[LAK on r2SCAN geometries] amorphous In-Ga-Zn-O (In:Ga:Zn = 5:1:6), O atom (bonded to 2 In and 2 Zn; 3.17 Å from the defect) at an O vacancy holding one H (charge -1; as H on metal; the missing O was bonded to 2 In and 2 Zn; nearest metals Zn at 2.0 Å, In at 2.0 Å, Zn at 2.2 Å, In at 2.4 Å and Zn at 3.1 Å) (remark: such values missed their lab check; a learned potential made the glass; it may ionize in a larger cell; metals trap two of the electrons, and in HSE06 such forms are almost never as stable as charge +1): ¹⁷O C_Q = -2.10 MHz
[r2SCAN with semicore states] amorphous gallium zinc oxide with an atomic Ga:Zn ratio of 1:1, O atom (bonded to 3 Ga and 1 Zn at 1.92 to 2.18 Å), pristine, quenched model 3 (remark: such values missed their lab check; a learned potential made the glass): ¹⁷O C_Q = 2.68 MHz
[r2SCAN] amorphous gallium zinc oxide with an atomic Ga:Zn ratio of 1:2, O atom (bonded to 3 Zn; 3.14 Å from the defect) at an O vacancy holding two H (charge 0; as two H on metals; the missing O was bonded to 1 Ga and 3 Zn; nearest metals Zn at 2.0 Å, Ga at 2.2 Å, Zn at 2.3 Å, Zn at 2.3 Å and Ga at 3.3 Å) (remark: such values missed their lab check; a learned potential made the glass): ¹⁷O C_Q = 4.25 MHz, EFG tensor asymmetry = 0.81
[LAK on r2SCAN geometries] amorphous In-Ga-Zn-O (In:Ga:Zn = 1:3:2), O atom (bonded to 1 In, 1 Ga and 2 Zn; 2.88 Å from the defect) at interstitial H (charge +1; as a hydroxyl; nearest metals Ga at 2.3 Å, Ga at 2.4 Å, Zn at 2.5 Å, Zn at 2.9 Å and Ga at 3.1 Å) (remark: such values missed their lab check; a learned potential made the glass; includes a lasting rearrangement of the glass): ¹⁷O C_Q = -1.35 MHz